First-principles data

Crystal & Symmetry & Case & Method & Surface energy [J/m2] & lab value \\
\hline
orthorhombic Hf2 Ir1 N1 Zr1 & Cmcm, no. 63 & (110) face, 9.3 Å thick film & DFT (PBEsol) & 2.32 & - \\
table salt & - & (001) face, 11.2 Å thick film & DFT (PBEsol) & 0.17 & surface energy = 0.3 J/m² ((001) face, extrapolated to 0 K, cleavage or contact angle) \\